At the HSE06 level, an O vacancy holding one H (charge 0; as H on metal; the missing O was bonded to 3 In and 1 Zn; nearest metals Zn at 1.9 Å, In at 2.5 Å, Zn at 2.6 Å, In at 2.6 Å and In at 2.8 Å) in amorphous multicomponent oxide with In, Ga and Zn cations in a mole ratio of 5:1:6 (remark: not checked against measurements; a learned potential made the glass; the structure isn't a minimum in HSE06; it may ionize in a larger cell) shows an energy relative to the average of the two neighboring charge states (positive if this form is never stable) of 1.21 eV.